formula  space group  system  theory  remark  result
Bi8Te3  #12  In-for-Bi substitution (site 4 of 4), 1 in 24  HSE03  -  theoretical gap between filled and empty levels 0.000 eV
TlCuHfSe3  Cmcm  Cd substituting for Tl, 16.7% Cd  PBEsol  -  theoretical gap between filled and empty levels 0.000 eV; theoretical widest gap near the Fermi level 0.239 eV
Bi4Sb2S2Te7  #1  Cd-for-Bi substitution (site 3 of 4), 1 in 8  HSE06+D3(BJ)  -  theoretical gap between filled and empty levels 0.000 eV
AlGa3P2Sb2  #25  neutral Sb vacancy (next to 4 Ga), 32-atom cell  HSE06  -  theoretical gap between filled and empty levels 0.000 eV
gallium(II) sulfide  #166  vanadium-for-S substitution, 25% V  r²SCAN+D3(BJ)  doubtful: the moment doesn't fit the electron count, so bands are partly filled on this k-mesh  theoretical gap between filled and empty levels 0.000 eV
CaV2O6  C2/m  Cr substituting for V, 25% Cr  HISS  -  theoretical gap between filled and empty levels 4.160 eV; net spin moment of the cell 1 μB; largest spin moment on one atom 0.921 μB
double perovskite Sr2AlTaO6  Fm-3m  Cu substituting for Ta, 25% Cu  HSE06  doubtful  theoretical gap between filled and empty levels 1.149 eV
PtSn3S6Te2  #8  Ga-for-Sn substitution (next to 4 S and 2 Te), 1 in 12  r²SCAN+D3(BJ)-ATM  -  theoretical gap between filled and empty levels 0.000 eV